Calculated properties

La₃NbO₄S₃ in Pna2₁, #33 / r²SCAN / electric field gradient V_zz at Nb: 13.6 ×10²¹ V/m² / EFG asymmetry parameter η at the Nb site: 0.96 / Nb quadrupolar coupling constant C_Q (absolute value): 105 MHz / highest Nb NQR frequency: 16.2 MHz
La₅In₃ intermetallic in I4/mcm, #140 / r²SCAN / 5d-projected local density of states at the Fermi level per eV per lanthanum atom: 0.79 / 4f-projected local density of states at the Fermi level per eV per lanthanum atom: 0.080 / 5s-projected local density of states at the Fermi level per eV per indium atom: 0.022 / 5p-projected local density of states at the Fermi level per eV per indium atom: 0.53
YPd4Zn3 in R-3m / r²SCAN / mean Y Bader volume: 14.2 Å^3 / mean Pd Bader volume: 19.1 Å^3 / mean Zn Bader volume: 12.5 Å^3
Ge₂P₂S₆ in P2₁/c, #14 / r²SCAN / m_e* at 7° from the (100) plane normal: 0.39 m_e / effective mass m_n* for electrons 7° away from the c axis: 2.0 m_e / m_e* along b: 2.5 m_e
NbSbO₄ in P1̄, #2 / r2SCAN + SOC / r2SCAN-calculated gap including spin-orbit effects: 2.69 eV; vs experiment: NbSbO4 (Pna21): band gap 3.1 eV (powder)
Co₂(OH)₃Cl in C2/m, #12 / r2SCAN+U / m_e* along b: 37 m_e
BiCuNpO₆ (bismuth copper neptunium oxide) in Cc, #9, 237Np Mössbauer spectroscopy / r²SCAN / Np isomer shift δ (vs. NpAl₂): -79 mm/s
CsBaB₃O₆ in P321, #150 / r²SCAN / shortest B–O distance: 1.32 Å / shortest Ba–O distance: 2.71 Å / shortest Cs–O distance: 3.09 Å
Ba₂Ru₂Ge₂C in C2/m, #12 / r²SCAN / electric field gradient V_zz at Ba: -4.21 ×10²¹ V/m² / EFG asymmetry parameter η at the Ba site: 0.79 / Ba quadrupolar coupling constant C_Q (absolute value): 24.0 MHz / highest Ba NQR frequency: 13.2 MHz / electric field gradient V_zz at Ru: 3.87 ×10²¹ V/m² / EFG asymmetry parameter η at the Ru site: 0.86
Sc₅As₄Se in I4/m, #87 / r²SCAN / shortest Sc–As distance: 2.69 Å / shortest Sc–Se distance: 2.73 Å
K₃Cu₈S₆ (potassium copper sulfide) in C2/m, #12 / r²SCAN / number of electrons in occupied 3p states per K atom: 6.0 / potassium 3p band centre (filled states only, Fermi level at zero): -14.53 eV / number of electrons in occupied 3d states per Cu atom: 9.7 / copper 3d band centre (filled states only, Fermi level at zero): -2.46 eV / number of electrons in occupied 3p states per S atom: 5.0 / sulfur 3p band centre (filled states only, Fermi level at zero): -3.88 eV
ScHfZrAl intermetallic in Pmmm, #47 / r²SCAN / elastic constant C44: 56.6 GPa / elastic constant C55: 72.9 GPa / elastic constant C66: 64.2 GPa